Simulation summary

Calculations on Ga₄As₃Sb in Cm, no. 8 with r2SCAN yield a lattice constant a of 7.088 angstrom, a length of lattice vector b of 4.092 angstrom and a length of lattice vector c of 26.88 angstrom.